DFT results

An O atom (bonded to 3 In and 1 Zn; 2.96 Å from the defect) at an O vacancy holding one H (charge +1; as H on metal; the missing O was bonded to 1 In, 1 Ga and 1 Zn; nearest metals Ga at 1.8 Å, Zn at 1.9 Å, In at 2.2 Å, Zn at 3.2 Å and Ga at 3.2 Å) in amorphous InGaZnO4 generated with a cooling rate of 270 K/ps was studied in r²SCAN (remark: such values missed their lab check; a learned potential made the glass), where its ¹⁷O C_Q equals 1.84 MHz and its asymmetry parameter of the nuclear quadrupole interaction equals 0.82.